Simulation summary

crystal & method & remark & result \\
\hline
single Zn adatom at a close-packed step on the Au(100) surface & transition-state theory on PBEsol with r2SCAN+rVV10's prefactor & the same calculation in r2SCAN+rVV10 missed its lab check on barriers & step-edge diffusion hop rate per path along the lower side of the step at 25 °C 2600 s⁻¹; step-edge diffusion hop rate per path along the lower side of the step at 100 °C 190000 s⁻¹; step-edge diffusion hop rate per path along the lower side of the step at 250 °C 2.5e+07 s⁻¹; step-edge diffusion hop rate per path along the lower side of the step at 400 °C 3.7e+08 s⁻¹ \\
isolated Mo(ads) at step B (triangular microfacet) of Pd(111) & transition-state theory on PBEsol & the same calculation in r2SCAN+rVV10 missed its lab check on barriers; the adatom is metastable, as it's lower once it enters or rearranges the surface; the program warned about an electronic state; functionals disagree on its spin; the prefactor is assumed, and may be tenfold off & step-edge diffusion hop rate per path along the lower side of the step at 25 °C 1.3e+06 s⁻¹; step-edge diffusion hop rate per path along the lower side of the step at 100 °C 2.7e+07 s⁻¹; step-edge diffusion hop rate per path along the lower side of the step at 250 °C 8.4e+08 s⁻¹; step-edge diffusion hop rate per path along the lower side of the step at 400 °C 5.7e+09 s⁻¹ \\
isolated Co(ads) at step B (triangular microfacet) of Ni(111) & transition-state theory on RPBE & the same calculation in r2SCAN+rVV10 missed its lab check on barriers; the adatom is metastable, as it's lower once it enters or rearranges the surface & step-edge diffusion hop rate per path along the lower side of the step at 25 °C 6.5e+06 s⁻¹; step-edge diffusion hop rate per path along the lower side of the step at 100 °C 8.3e+07 s⁻¹; step-edge diffusion hop rate per path along the lower side of the step at 250 °C 1.5e+09 s⁻¹; step-edge diffusion hop rate per path along the lower side of the step at 400 °C 7.6e+09 s⁻¹ \\
a single In adatom at an A step (with a square microfacet) of Cu(111) & transition-state theory on r2SCAN+rVV10 & this method missed its lab check on barriers & step-edge diffusion hop rate per path along the lower side of the step at 25 °C 4.4e+09 s⁻¹; step-edge diffusion hop rate per path along the lower side of the step at 100 °C 1.5e+10 s⁻¹; step-edge diffusion hop rate per path along the lower side of the step at 250 °C 5.8e+10 s⁻¹ \\